Within HSE06, a phosphorus–scandium defect pair (P_{Si}–Sc_{Si}) in 4H-SiC (lowest formation energy configuration for each q) (remark: not checked against measurements) is found to have an ε(+/0) − E_v of 0.18 eV, a pressure coefficient of ε(+1/0) − E_V of 3 meV/GPa and a pressure coefficient of the energy separation from the (+1/0) level up to the CBM of -1 meV/GPa. Within r²SCAN, Te on P's site next to a vacancy of Ga in zinc-blende GaP in F-43m (in its lowest form at each charge) (remark: not checked against measurements) is found to have an ε(-/2-) − E_v of 0.64 eV, a pressure coefficient of ε(-1/-2) − E_V of -9 meV/GPa and a pressure coefficient of the energy separation from the (-1/-2) level up to the CBM of -10 meV/GPa.